Compound; System; Theory; Remark; ¹⁷O C_Q [MHz]
amorphous In-Ga oxide (In:Ga = 2:1); "O atom (bonded to 2 In and 1 Ga; 2.86 Å from the defect) at interstitial H (charge +1; as a hydroxyl; nearest metals Ga at 2.4 Å, In at 2.6 Å, Ga at 2.8 Å, Ga at 2.9 Å and In at 3.0 Å)"; HSE06 on r²SCAN geometries; "such values missed their lab check; a learned potential made the glass"; 5.13